{"formula": "Ga3 In1 P1 Sb3", "sg": "P3m1", "xc": "DFT-r2SCAN", "E_form [eV per atom]": -0.2}
{"formula": "Cs4 Cu1 K1 O2 Te1", "sg": "P4/mmm", "xc": "DFT-PBEsol", "remark": "doubtful", "orientationally averaged electronic relative permittivity ε_r,∞": 3.786, "polarization-averaged long-wavelength refractive index": 1.946}
{"formula": "NaHg2GaS4", "sg": "I-42m", "case": "on the lattice of AgHg2GaS4", "xc": "DFT (LDA)", "theoretical band gap [eV]": 0.9}
{"formula": "Mo1 S5 Se3 W3", "sg": "P3m1", "case": "uniaxially strained by +1.6% along [11-20], zero transverse strain", "xc": "r2SCAN+D3(BJ)", "strain energy [meV/atom]": 3.342, "longitudinal stress in uniaxial tension (+) or compression (−) [GPa]": 3.478}